First-principles data

formula, space group, case, functional, remark, result
hexagonal SiZn5, P-62m, -, SOGGA11, -, density of states within about 0.2 eV of the Fermi level 0.317 states/eV per atom
trigonal Ag2Al4CuIr, P3m1, -0.8% uniaxial strain along [11-20], r2SCAN, -, "density of states within about 0.2 eV of the Fermi level 0.221 states/eV per atom; energy relative to the unstrained cell 0.406 meV/atom; uniaxial stress, positive in tension -1.078 GPa"
hexagonal InY2, P63/mmc, +1.2% uniaxial strain along [1-100], PBEsol, -, "density of states within about 0.2 eV of the Fermi level 1.373 states/eV per atom; energy relative to the unstrained cell 0.520 meV/atom; uniaxial stress, positive in tension 0.578 GPa"
cubic Ag2BPd6, Fm-3m, -, rev-vdW-DF2, doubtful, density of states within about 0.2 eV of the Fermi level 0.445 states/eV per atom
tetragonal Hf3MoN4, I4/mmm, -, HSE12s, -, density of states within about 0.2 eV of the Fermi level 0.395 states/eV per atom
Sn3Cu2In, P-6m2, on the lattice of Ag3Cu2In, HSE06, -, density of states within about 0.2 eV of the Fermi level 0.350 states/eV per atom
rhombohedral MoN, R3m, -, HSE06, -, density of states within about 0.2 eV of the Fermi level 0.288 states/eV per atom; mean Fermi velocity 8.289 10⁵ m/s
tetragonal CaPd2Zn2, I4/mmm, -, OFR2, -, density of states within about 0.2 eV of the Fermi level 0.352 states/eV per atom
orthorhombic Al3CuRu2, Cmmm, -, HSE06, -, density of states within about 0.2 eV of the Fermi level 0.224 states/eV per atom
LuCd2, P6/mmm, -, LDA+SOC, -, density of states within about 0.2 eV of the Fermi level 0.599 states/eV per atom; mean Fermi velocity 6.471 10⁵ m/s
tetragonal CHfInSc2, P4/mmm, +1.5% uniaxial strain along [110], r2SCAN+rVV10, -, density of states within about 0.2 eV of the Fermi level 0.395 states/eV per atom
tetragonal Cr5Ga2Zr, P-4m2, -, vdW-DF-cx, -, density of states within about 0.2 eV of the Fermi level 0.914 states/eV per atom
BaGa4Si3, P4/mmm, on the lattice of BaGa4Al3, r2SCAN, -, density of states within about 0.2 eV of the Fermi level 0.338 states/eV per atom
tetragonal Co2PtTi, P4/mmm, -2.25% biaxial strain in the (001) plane, WC, -, density of states within about 0.2 eV of the Fermi level 0.850 states/eV per atom; mean Fermi velocity 2.441 10⁵ m/s; spin polarisation near the Fermi level -73.28 %; largest spin moment on one atom 1.114 μB
tetragonal BaO4PtTl2, I-4m2, -, optB88-vdW, -, density of states within about 0.2 eV of the Fermi level 1.256 states/eV per atom
monoclinic Al3InN3Sb, Pm, -, optB86b-vdW, -, density of states within about 0.2 eV of the Fermi level 0.193 states/eV per atom